DFT results

At the DFT (r2SCAN) level, Ga at the [-111] Σ13 (431) symmetric tilt grain boundary in bcc Mo (solute on the most highly compressed Mo site, 1.01 nm² of boundary per solute atom) (remark: this method missed its lab check) shows a segregation energy relative to a substitutional site in bulk Mo (negative = favorable segregation) of -0.45 eV.